Computed values

orthorhombic Bi₂SiO₅ (space group Cmc2₁), germanium-for-silicon substitution, on 1 of 4 sublattice sites by GW (G0W0@HSE06) → calculated largest spacing between adjacent energy levels near the Fermi level 4.443 eV, calculated ε(lowest unoccupied) − ε(highest occupied) 4.443 eV
LuScHfO5 (space group Cmc21), Cl substituting for O (site 2 of 5), 1 in 20 by HSE06 (remark: doubtful: two programs disagree under PBEsol) → substitutional energy 4.9 eV
CaLaPt2Ni6B2 (space group P6/mmm), neutral Ni vacancy, 36-atom cell, from the pure elements by r2SCAN → defect formation energy 1.8 eV
BaPt₂P₂ (barium platinum phosphide) (space group I4/mmm) by r2SCAN → unit-cell edge length a 4.543 Å, unit-cell edge length c 10.09 Å
Mg₂ZrO₄ (magnesium zirconium oxide) (space group Fd3̄m), neutral vacancy on the magnesium sublattice, 28-atom simulation cell, with respect to the elemental phases by HSE06 (remark: doubtful: it includes the strain energy of another functional's geometry) → defect formation energy 10.0 eV
Ga₄AlP₂Sb₃ (space group R3m), cadmium-for-gallium substitution (site 3 of 4), on 1 of 16 sublattice sites by HSE06 → substitutional energy 0.4 eV
MgHfZrAg, (110) film, about 9 Å thick, with Au for the outermost Ag by PBEsol → mean NN distance 2.844 Å, thickness between the outermost atoms 6.813 Å, nearest-neighbor distance between a substituted site and the rest of the film 2.729 Å
Mn-Fe-Co compound Mn₂FeCo (space group R3m), (112̄0) face, film 4.9 angstroms in thickness by HSEsol → DOS within ~0.2 eV of E_F 0.329 states/eV per atom, electron spin polarization in an energy window around E_F -14.78 %, maximum site-projected spin moment 4.000 μ_B